First-principles data

Task: estimate the LDA+U result for ClOV [Pmmn].
Answer: net magnetization 0.7 μ_B/atom

Q: What does DFT (PBEsol) give for CoFe intermetallic [Cmmm]?
A: The net magnetization is 2.2 μ_B/atom.
As measured, CoFe (CuZn type, Pm-3m) has a saturation moment per atom of 2.35 μB (0 K, ordered state).

Q: What does DFT (PBEsol) give for a (100)-oriented surface of NiCu intermetallic [C2/m] (9.9 Å film)?
A: The net magnetization is 0.2 μ_B/atom.

Task: estimate the PW91 result for barium copper cobalt arsenide (BaCuCoAs2) [I-4m2].
Answer: net magnetization 0.2 μ_B/atom

Q: What does DFT (PBEsol) give for cesium cobalt fluoride (Cs3CoF6) [Fm-3m] (remark: not the ground state)?
A: The net magnetization is 0.4 μ_B/atom.

Task: estimate the DFT (PBEsol) result for a (110)-oriented surface of CoFe3 intermetallic [P4/mmm] (7.9 Å film).
Answer: net magnetization 2.4 μ_B/atom

Q: What does DFT (PBEsol) give for FeRu intermetallic [Fd-3m] (remark: not the ground state)?
A: The net magnetization is 0.8 μ_B/atom.

Q: What does DFT (PBEsol) give for a (001)-oriented surface of γ-Fe (3.5 Å film) (remark: not the ground state)?
A: The net magnetization is 2.8 μ_B/atom.

Q: What does DFT (PBE) give for a (111)-oriented surface of fcc Co (10.1 Å film)?
A: The net magnetization is 1.7 μ_B/atom.

Q: What does DFT (PBEsol) give for a (0001)-oriented surface of Fe3Ni2 intermetallic [R-3m] (4.0 Å film)?
A: The net magnetization is 2.0 μ_B/atom.

Task: estimate the DFT-LDA result for vanadium bromide (VBr3) [R-3].
Answer: net magnetization 0.5 μ_B/atom

Task: estimate the DFT (PBE) result for BaSrCuWO6 [I-4].
Answer: net magnetization 0.1 μ_B/atom